Computed values

Zr2MoRh3 [R-3m] (+1.5% biaxial strain in the (0001) plane) was studied in DFT-PBE, where its perpendicular strain ε_⊥ along the (0001) normal equals -1.152 %.
Fe2Co5Pt3 [#156] was studied in PET-OMat-S (machine-learned potential), where its E_form equals 0.07 eV atom⁻¹.
HfV2C2Si [P3m1] was studied in DFT-r2SCAN, where its calculated energy gap equals 0.00 eV.
Within DFT-PBEsol, iron digermanide [#69] (under +3% shear between [100] and [001]) (remark: doubtful) is found to have a strain energy of 2.846 meV/atom.
Within DFT-PBEsol, KFeSe2 [C2/c] (+1.5% biaxial strain in the (001) plane) is found to have a direction-averaged hole mass m_h (harmonic mean) of 0.983 m_0, a largest atomic spin magnetic moment of 2.707 μB, a strain energy of 1.157 meV/atom and an average of the two in-plane principal stresses (tension taken as positive) of 0.537 GPa. In the lab, unstrained KFeSe2 (C2/c) shows an ordered moment of 3 μB (for Fe, moment perpendicular to chain).
Within DFT-PBEsol, HfWTi2Si4 [#6] (uniaxial [100] strain of +1.6%) is found to have a length of lattice vector a of 5.078 Å, a lattice constant b of 3.685 Å, a c-axis lattice parameter of 6.427 Å, a volumetric mass density of 7.877 g cm⁻³, a ⟨d_NN⟩ of 2.492 Å and a smallest first-neighbour distance of silicon of 2.403 Å.
Within DFT-PBEsol, Cs2PbSnF6 [#123] is found to have a volume per atom of 21.6 Å³/atom.
Within DFT-PBEsol, FeMg3S8 [#148] (biaxially strained by -3% in the (11-20) plane) is found to have a volume per atom of 16.2 Å³/atom.